LDA run on VPt7 in I4/mmm, (100) surface, 7.8 Å film finished: theoretical band-gap energy = 0.00 eV
rVV10 run on CoTeBr in Pmmn, neutral Br-on-Te antisite, 24-atom cell finished: average outward displacement of the defect's nearest neighbors = -0.005 Å, maximum host-atom displacement = 0.107 Å
r²SCAN run on CdCu₂SiS₂Te₂ in No. 5, antimony incorporated on the tellurium sublattice (Sb_Te), substitution level 1/8 finished: lattice parameter a = 12.32 Å, lattice constant b = 5.789 Å, c-axis length = 5.798 Å, average bond length at the dopant site (4 nearest neighbors) = 2.606 Å, ΔV_atom/V_atom = -0.034 %
GGA-PBEsol run on BiMnO₃ (bismuth manganite) in No. 62, (100) surface plane, 5.6 Å thick film finished: largest local magnetic moment (spin contribution) = 3.152 μB
GGA-PBEsol run on ZnCuAuRh in No. 216, (110) surface plane, 6.4 Å thick film finished: E_surf = 1.64 J m-2
optB86b-vdW run on Ti₃MgC in No. 221, tin incorporated on the magnesium sublattice (Sn_Mg), substitution level 1/8 finished: DOS near EF (about ±0.4 eV) = 0.663 states/eV per atom
optPBE-vdW run on Zn₄Mg₆Sr in No. 187, calcium incorporated on the magnesium sublattice (Ca_Mg) (12-fold site), substitution level 1/18 (remark: doubtful: it includes the strain energy of another functional's geometry) finished: ΔE_sub = 0.07 eV
AM05 run on CoIrScB₂ in No. 119, neutral vacancy on the boron sublattice (V_B), 25 atoms per supercell finished: DOS near EF (about ±0.4 eV) = 0.584 states/eV per atom